Simulation summary

At the r²SCAN level, Co₃Mn₂Si (P3̄m1, trigonal) shows a computed E_g of 0.00 eV.
According to HSE06, kappa-phase Mo₄O₃Zr₉ has a computed E_g of 0.00 eV.
At the r²SCAN level, tetragonal ZrOS (P4/nmm) shows a computed E_g of 1.19 eV.
According to r²SCAN, bismuth triazide (P1̄, triclinic) has a computed E_g of 2.62 eV.